r2SCAN+rVV10 on rescaled rev-vdW-DF2 geometries gives the Ti(0001) slab with a single Sb-for-Ti substitution at 2.2 Å depth (remark: the same calculation in rev-vdW-DF2 missed its lab check on pure metals; magnetic, but relaxed without spin) a substitution energy (Sb taken from gaseous SbH3 minus 3/2 H2, Ti returned to solid Ti) of -2.52 eV. RPBE on rescaled rev-vdW-DF2 geometries predicts that Zn-substituted hexagonal MoSi₂(101̄1) (one Mo site, 1.2 Å below the Si-terminated surface) (Zn does not stay on-site when relaxed) (remark: the same calculation in rev-vdW-DF2 missed its lab check on pure metals) has a substitution energy (Zn taken from solid Zn, Mo returned to solid Mo) of 1.63 eV and a segregation energy (from the like site 4.6 Å deep, negative if this site is favored) of -1.69 eV. r2SCAN+rVV10 on rescaled rev-vdW-DF2 geometries gives one Zr atom in Mo(110) (substitutional site, top surface layer) (remark: the same calculation in rev-vdW-DF2 missed its lab check on pure metals) a substitution energy (Zr taken from solid Zr, Mo returned to solid Mo) of -1.20 eV and a segregation energy (from the like site 4.4 Å deep, negative if this site is favored) of -0.99 eV. r2SCAN+rVV10 on rescaled rev-vdW-DF2 geometries predicts that W substituting for one Al atom in the top layer of Al/Sc-terminated Al₃Sc(111) (remark: the same calculation in rev-vdW-DF2 missed its lab check on pure metals) has a substitution energy (W taken from solid W, Al returned to solid Al) of 2.44 eV and a segregation energy (from the like site 4.9 Å deep, negative if this site is favored) of 0.86 eV. BEEF-vdW on rescaled rev-vdW-DF2 geometries predicts that Ni_Si in TaSi₂(101̄2) (Si termination, depth 1.9 Å) (remark: the same calculation in rev-vdW-DF2 missed its lab check on pure metals) has a substitution energy (Ni taken from ferromagnetic solid Ni, Si returned to solid Si) of 0.87 eV and a segregation energy (from the like site 4.2 Å deep, negative if this site is favored) of -0.15 eV. BEEF-vdW on rescaled rev-vdW-DF2 geometries predicts that I in place of one Si atom 5.4 Å below the Si-terminated C49-TiSi2(021) surface (axes a < c < b) (remark: the same calculation in rev-vdW-DF2 missed its lab check on pure metals; the real surface would probably be partly covered by its own adatoms) has a substitution energy (I taken from gaseous HI minus ½ H2, Si returned to solid Si) of 3.72 eV. r2SCAN+rVV10 on rescaled rev-vdW-DF2 geometries predicts that one Ru atom in Rh(111) (substitutional site, top surface layer) (remark: the same calculation in rev-vdW-DF2 missed its lab check on pure metals; the slab may have a lower magnetic state) has a substitution energy (Ru taken from solid Ru, Rh returned to solid Rh) of 0.30 eV and a segregation energy (from the like site 4.3 Å deep, negative if this site is favored) of 0.27 eV. rev-vdW-DF2 gives substitutional As at the Nb site 4.1 Å below the Si-terminated NbSi₂(101̄2) surface (remark: this method missed its lab check on pure metals; metastable, as a structure with a displaced host atom lies lower) a substitution energy (As taken from gaseous AsH3 minus 3/2 H2, Nb returned to solid Nb) of 3.30 eV. r2SCAN+rVV10 on rescaled rev-vdW-DF2 geometries predicts that a single B-for-Si substitution 0.3 Å under the mixed Ni–Si termination of NiSi(111) (b < a < c setting) (remark: the same calculation in rev-vdW-DF2 missed its lab check on pure metals) has a substitution energy (B taken from gaseous BH3 minus 3/2 H2, Si returned to solid Si) of 0.44 eV and a segregation energy (from the like site 4.9 Å deep, negative if this site is favored) of 0.09 eV. rev-vdW-DF2 predicts that one Mg atom in Cu(111) (substitutional site, top surface layer) (remark: this method missed its lab check on pure metals) has a substitution energy (Mg taken from solid Mg, Cu returned to solid Cu) of -0.66 eV and a segregation energy (from the like site 4.1 Å deep, negative if this site is favored) of -0.57 eV. rev-vdW-DF2 predicts that a single Ti-for-Co substitution 4.1 Å under the mixed Al–Co termination of CoAl(110) (remark: this method missed its lab check on pure metals) has a substitution energy (Ti taken from solid Ti, Co returned to ferromagnetic solid Co) of 1.65 eV. BEEF-vdW on rescaled rev-vdW-DF2 geometries predicts that one Ru atom in Nb(110) (substitutional site, top surface layer) (remark: the same calculation in rev-vdW-DF2 missed its lab check on pure metals) has a substitution energy (Ru taken from solid Ru, Nb returned to solid Nb) of -0.75 eV and a segregation energy (from the like site 4.6 Å deep, negative if this site is favored) of 0.31 eV.